{"compound": "otherwise uncovered (110) surface of AlAs", "system": "reaction Ga(CH3)2* → GaCH3* + CH3* (decomposition of an adsorbed fragment; the group's CH3 moves to a surface Al atom that is three or more bonds from its site, and its Ga atom bonds to a surface As atom that is two bonds from its site) at two bonded surface atoms (Al-CH3 and As-Ga(CH3)2), 1.36 nm² cell", "method": "HSE06-D3(BJ)//r2SCAN+rVV10", "remark": "not checked against measurements", "reaction energy (ΔE_rxn) [eV]": 0.49, "ΔE_rxn, product at the best site found [eV]": -0.01}
{"compound": "Ge–N bond-breaking step in wet etching of surface-oxidized germanium nitride by aqueous HF with H3O⁺ (GeF3-NH2 cluster)", "system": "3 further explicit waters, etchant at 1 mol/L, its parts already together, an alternative to the lowest path found, associative path", "method": "PBE0-D3(BJ)/SMD//B3LYP-D4", "remark": "this method missed its lab check; rough, as a constrained structure stands in for a saddle", "ΔG‡(25 °C, largest rise from reactants or any earlier minimum) [kJ/mol]": 98.4}
{"compound": "RuCl2(CO)3 adsorbed on Ru(0001) precovered with 15.7 Zn per nm²", "system": "1.02 nm² cell", "method": "r2SCAN+rVV10//rev-vdW-DF2", "remark": "the same calculation in rev-vdW-DF2 missed its lab check on clean surfaces; it may split as it lands; an adsorbed state may be short-lived", "weakening of adsorption relative to the clean surface (positive if weaker) [eV]": 2.71}
{"compound": "Si0.5Ge0.5(100) 2×1 with a single H bonded to each dimer atom", "system": "etch step H(g) → H (on its neighbour Si), with the surface's Ge-Si parted (the first reaction of H• near the Ge-Si back bond of (*Si)2GeH2; once the site has reacted with 1 H2), near the site: one Si atom starts bonded to Si at 2.36, Ge at 2.38, Ge at 2.39, Ge at 2.40 Å, 1.22 nm² cell", "method": "r2SCAN+rVV10", "remark": "one random arrangement of the alloy", "zero-point energy correction to the reaction energy, from separated reactants to product [eV]": 0.19}
{"compound": "4H-silicon carbide", "system": "Na atom occupying a C lattice site, 4H polytype, hexagonal (h) C site, charge +2, 1 unpaired electron, Na relaxed off the site, like an interstitial beside a vacancy, no free-carrier scattering, 1e20 defects/cm³, averaged over directions", "method": "r2SCAN + T-matrix and Boltzmann transport", "remark": "this method missed its lab check on dopants that give free carriers; leaves out scattering by the defect's spin or reorientation; may not be converged in the phonon mesh", "LTC at 300 K with the defect modelled solely by its mass difference ΔM [W/mK]": 397}
{"compound": "cubic zirconium carbide", "space_group": "No. 225", "system": "Mn in solid solution, rich limits set by the pure elements or spontaneous vacancies, ignoring other compounds", "method": "r²SCAN", "remark": "this method missed its lab check; this route is in doubt", "Q (V_Zr mechanism, equilibrium, Zr-rich, from the most stable site) [eV]": 10.99, "Q (V_C mechanism, equilibrium, Zr-rich, from the most stable site) [eV]": 4.04, "Q (V_Zr mechanism, equilibrium, C-rich, from the most stable site) [eV]": 9.85, "Q (V_C mechanism, equilibrium, C-rich, from the most stable site) [eV]": 7.47}
{"compound": "w-aluminum nitride", "system": "Mo atom occupying an Al lattice site, charge +2, spin 1/2, about Cs symmetry, nucleus: Al with 4 N at 1.87 to 1.96 Å, 3.2 Å from the atom with the most spin, mean of 2 alike", "method": "PBEsol on HSE06 geometries", "remark": "the isotropic part lacks core polarization", "²⁷Al isotropic hyperfine coupling constant [MHz]": 16.9, "²⁷Al anisotropic hyperfine constant b (A∥ = a + 2b) [MHz]": 2.22}
{"compound": "bare CoSi2(111), ending in a Si-Co-Si trilayer", "system": "ordered monolayer of the carboxylic acid C13H26O2 (R-COOH → RCOO* + ½ H2, R = dodecyl), 4.1 molecules per nm², 2 per cell", "method": "BEEF-vdW on rev-vdW-DF2 geometries", "remark": "not checked against measurements", "grafting energy per molecule from the vapour onto the ungrafted surface (favourable when negative) [eV]": -1.91, "WF of the uncoated surface [eV]": 5.37}
{"compound": "cubic gallium antimonide", "space_group": "No. 216", "system": "C substituting for Sb at the Ga core of a 30° Shockley partial, Burgers vector 1/6⟨112⟩, line along ⟨110⟩, glide plane (111), core structure: glide set, with its core atoms paired along the line, one defect per 17.3 Å of line", "method": "r²SCAN", "remark": "this method missed its lab check in Si; includes the potential of a charged line, which depends on the cell", "defect–dislocation binding energy for q = -1, positive for attraction [eV]": 0.29}
{"compound": "wz-AlN:Zn,Ge with 8.33% Zn and 8.33% Ge as percentages of all cation sites", "system": "stress-free, one quasi-random Al40Zn4Ge4N48 cell, lowest unconstrained path found for polarization reversal in 48 formula units", "method": "r2SCAN+rVV10", "volume per cation at the transition state [Å3]": 21.48, "lattice parameter ratio c/a of the transition-state structure": 1.620, "calculated energy gap (at the transition state) [eV]": 3.0}
{"compound": "a single P adatom on bare TaC(100)", "method": "r2SCAN+rVV10", "remark": "this method missed its lab check on barriers", "activation energy for adatom hopping along the easiest direction [eV]": 0.962}
{"compound": "InGaZnO4 in the amorphous phase", "system": "O atom (bonded to 1 In, 1 Ga and 1 Zn; 2.83 Å from the defect) at an O vacancy holding one H (charge -1; as H on metal; the missing O was bonded to 2 Ga and 1 Zn; nearest metals Ga at 1.5 Å, Ga at 1.5 Å, Zn at 2.0 Å, Zn at 3.8 Å and In at 3.8 Å)", "method": "r²SCAN", "remark": "not checked against measurements; a learned potential made the glass; metals trap two of the electrons, and in HSE06 such forms are almost never as stable as charge +1; without the cell's charged background, about 0.2 eV higher per unit of positive charge; with the core hole its sign may differ", "O 1s BE shift (initial state only) vs. mean O BE of the defect-free film [eV]": -0.30, "change in the atom's initial-state O 1s binding energy on introducing the defect [eV]": -0.02}
{"compound": "H_i defect in amorphous In-Ge oxide, cation ratio In:Ge = 5:1", "system": "155-atom sample no. 1, Fermi level at the conduction band minimum, against ½H2", "method": "r²SCAN", "remark": "a learned potential made the glass; the activation energy is too high, to judge by measurements on In-Ga-Zn oxides", "formation energy of the most stable site plus percolation barrier for migration, charge +1 [eV]": -0.26}
{"compound": "corundum (alumina)", "system": "Rh atom occupying an Al lattice site, charge +1, spin 1/2, about C1 symmetry, nucleus: O with 3 Al at 1.86 to 2.01 Å and 1 Rh at 1.94 Å, 1.94 Å from the atom with the most spin", "method": "r2SCAN on HSE06 geometries", "¹⁷O quadrupolar coupling constant C_Q [MHz]": -4.62, "atomic spin population (Voronoi partitioning) [electrons]": 0.072}
{"compound": "amorphous HfF4", "system": "ligand transfer F* + TiCl4 → Cl* + TiFCl3, which hands Cl to a top Hf atom (originally bonded to 6 F), 1.39 nm² cell", "method": "rev-vdW-DF2//r2SCAN+rVV10", "remark": "not checked against measurements; one site of one small amorphous model", "energy of the lowest-energy bound state located relative to the separated reactants [eV]": -0.65, "ΔE_r from the lowest-energy bound state found to the separated products [eV]": 0.65}
{"compound": "Sc-doped Pbcn Hf0.75Zr0.25O2 (6.25 cat.% Sc) with compensating O vacancies on 1.56% of O sites", "system": "stress-free, one quasi-random Hf23Zr7Sc2O63 cell", "method": "r²SCAN", "remark": "not checked against measurements", "energy difference from the polar Pca2_1 phase, E − E(Pca2_1) [meV per formula unit]": 49.7}
{"compound": "non-crystalline In-Zn oxide of metal composition In:Zn = 2:1", "system": "O atom (of a hydroxyl; neighbours Zn at 1.98 Å (which has 5 O), Zn at 2.19 Å (5 O), In at 2.28 Å (4 O); H at 0.976 Å; 0.98 Å from the defect) at interstitial H (charge -1; as a hydroxyl; nearest metals Zn at 2.5 Å, Zn at 2.7 Å, In at 2.7 Å, In at 3.0 Å and In at 3.0 Å)", "method": "LAK ΔSCF on r2SCAN geometries", "remark": "a learned potential made the glass; the structure isn't a minimum in HSE06; it may ionize in a larger cell; metals trap two of the electrons, and in HSE06 such forms are almost never as stable as charge +1; includes a lasting rearrangement of the glass; without the cell's charged background, about 0.2 eV higher per unit of positive charge", "oxygen 1s core-level binding energy minus its mean value in the film without defects [eV]": 0.95}
{"compound": "[Pt(C3H4N2)(H2O)3]2+ = [Pt(C3H4N2)(OH)(H2O)2]+ + H+ (aqueous)", "system": "ligand, in any protonation state: pyrazole", "method": "r2SCAN-D4/SMD//B3LYP-D4 with no outer waters and a literature proton hydration energy", "remark": "the same calculation in ωB97M-V/SMD missed its lab check; the method's mean absolute error on like measurements is 4.0 log units", "pKa (25 °C)": -2.9}
{"compound": "the Σ59 (7-13)[11-2] symmetric tilt grain boundary in bcc W", "method": "PBEsol with spin–orbit coupling + Landauer transport", "remark": "the same calculation in r2SCAN missed its lab check", "areal resistance [fΩ m²]": 1.45, "1 − T̄ (T̄ = mean electron transmission probability) [%]": 53.6, "area-normalised Landauer conductance, G/A [×10¹⁵ S/m²]": 0.3703}
{"compound": "reaction MoCp2Cl2* → Mo(cyclo[CCHCHCHCH])CpCl2* + H* on Mo(110) precovered with 3.4 C2H5 per nm²", "system": "1.75 nm² cell", "method": "rev-vdW-DF2", "remark": "this method missed its lab check on clean surfaces' barriers; further bonds break past the saddle", "change in apparent activation energy relative to the clean surface, both measured from the gas phase [eV]": 0.09}
{"compound": "gaseous Si(iPr)3", "system": "name: triisopropylsilicon", "method": "binary-encounter-Bethe (BEB) theory on G0W0 levels//ωB97X-D3(BJ)", "remark": "not checked against measurements", "electron-impact ionisation rate coefficient for Maxwellian electrons at kT = 2 eV [m³/s]": 1.1e-15, "electron-impact ionisation rate coefficient for Maxwellian electrons at kT = 3 eV [m³/s]": 7.4e-15, "electron-impact ionisation rate coefficient for Maxwellian electrons at kT = 5 eV [m³/s]": 4.5e-14, "electron-impact ionisation rate coefficient for Maxwellian electrons at kT = 10 eV [m³/s]": 2.3e-13}
{"compound": "ordered Hf0.5Zr0.5O2", "space_group": "No. 7", "system": "Al atom occupying a Hf lattice site neighboring the H interstitial, polar orthorhombic phase, Hf and Zr in alternate (001) planes, charge -1, spin 1/2, about C1 symmetry, nucleus: H with 1 O at 0.98 Å and 1 Zr at 2.46 Å, part of the defect, 3.0 Å from the atom with the most spin", "method": "r2SCAN on HSE06 geometries", "remark": "this charge is never the stable one", "¹H isotropic hyperfine coupling constant [MHz]": 3.42, "¹H dipolar hyperfine coupling T (A∥ = a_iso + 2T) [MHz]": 1.43, "atomic spin population (Voronoi partitioning) [electrons]": 0.002}
{"compound": "0.8 O per nm² adsorbed on fully Cl-capped Ge(111) (one Cl on every topmost Ge)", "system": "1.25 nm² cell", "method": "r2SCAN+rVV10", "remark": "a rebuilt layer, which a real surface needn't reach", "broken back-bond count per simulation cell": 1}
{"compound": "baddeleyite (zirconia)", "system": "Ga atom occupying a Zr lattice site neighboring an O vacancy, charge -2, spin 1/2, on the O site with 3 Zr at a mean 2.09 Å, about C1 symmetry, nucleus: Zr with 7 O at 2.09 to 2.27 Å, 3.36 Å from the atom with the most spin", "method": "HSE", "atomic spin population (Voronoi partitioning) [electrons]": 0.084, "s-projected spin magnetization within the atom's PAW sphere [electrons]": 0.006, "integrated d spin density inside the atomic PAW sphere [electrons]": 0.055}
{"compound": "zinc blende gallium arsenide", "space_group": "No. 216", "system": "C atom occupying an As lattice site neighboring a Si atom occupying a Ga lattice site, charge 0", "method": "r²SCAN", "remark": "such values missed their lab check, which had only other elements; one k-point can split like atoms by about 0.3 eV", "mean initial-state Ga 2p binding energy shift of 3 atoms at 2.6 Å from the defect centre, relative to the pristine crystal [eV]": 0.14, "mean initial-state Ga 2p binding energy shift of 3 atoms at 5.1 Å from the defect centre, relative to the pristine crystal [eV]": 0.19}
{"compound": "wurtzite-phase ZnO (0001) layer between two grounded O-terminated IrO2 (101) contacts", "system": "8 cation planes thick, rutile IrO2 strained to fit the film, abrupt single-domain model", "method": "LDA on r2SCAN+rVV10 geometries", "remark": "not checked against measurements; sensitive to spin; a band edge is near the Fermi level in r2SCAN+rVV10, so carriers may spill into the film", "electric field across the film thickness (negative when opposing the polarisation) [MV/cm]": -3.4}
{"compound": "clean Al(111) surface", "system": "surface Al atom (bonded to 6 Al, and to C of the adsorbate; 0.6 Å above the adsorbate-free surface's top heavy atom) beside reacted GaEt3 (split into C4H10Ga (on Al) and C2H5 (on Al)), coverage 0.91 per nm²", "method": "RPBE ΔSCF on r2SCAN+rVV10 geometries", "remark": "its lab check passed, but had no case like this; other products may be lower", "Al 2p3/2 binding energy (referenced to the Fermi level, calibrated to one measured line) [eV]": 72.52, "XPS chemical shift of Al 2p3/2 from the substrate component [eV]": -0.12}
{"compound": "one Se atom on free-standing monolayer h-BN with a four-atom hole (one B and its three neighbours)", "method": "rev-vdW-DF2 on r2SCAN+rVV10 geometries", "remark": "barely checked against measurements", "adsorption energy E_ads at the most favourable site (referenced to the free atom, positive means bound) [eV]": 4.19, "deepest-site energy referenced to an adatom on the defect-free sheet [eV]": -3.52}
{"compound": "gaseous As(NH2)(NHtBu)2", "system": "name: aminobis(tert-butylamino)arsine", "method": "B2GP-PLYP-D3(BJ)//ωB97X-D3(BJ)", "remark": "not checked against measurements", "vertical ionization energy [eV]": 7.61, "ionization energy (adiabatic) [eV]": 7.24}
{"compound": "HCl adsorbed at 5.7 Cl nm⁻² precoverage on the Ni-terminated δ-Ni2Si(100) surface (axes b<a<c)", "system": "1.05 nm² cell", "method": "rev-vdW-DF2", "remark": "an adsorbed state may be short-lived", "q_ads (Bader) [e]": 0.03, "work function shift upon adsorption [eV]": -0.26, "highest harmonic wavenumber of the adsorbate [cm^-1]": 1975}
{"compound": "the reactant complex of the gas-phase abstraction Ru(C2H5)Cp(CO)2 + F → Ru(C2H4)Cp(CO)2 + HF", "system": "doublet", "method": "PBE0-D3(BJ)//ωB97X-D3(BJ)", "remark": "not checked against measurements", "H_rel (298 K, separated reactants as zero) [kJ/mol]": -154.6}
{"compound": "K on Zr's site in amorphous ZrB2", "system": "mean over sites", "method": "PBEsol on r2SCAN geometries", "remark": "not checked against measurements; a learned potential made the glass; sites were chosen for an easy hop of the host's atom", "E_bind to an adjacent Zr vacancy (> 0 for attraction) [eV]": 0.50}